First-principles data

DFT-r2SCAN gives P at the Σ27 (115) symmetric tilt grain boundary (tilt axis [1-10]) in fcc Cu (substitutional at the most compressed Cu site, one solute per 1.00 nm²) (remark: this method missed its lab check) a segregation energy from a substitutional site in bulk Cu (negative if bound) of -0.16 eV.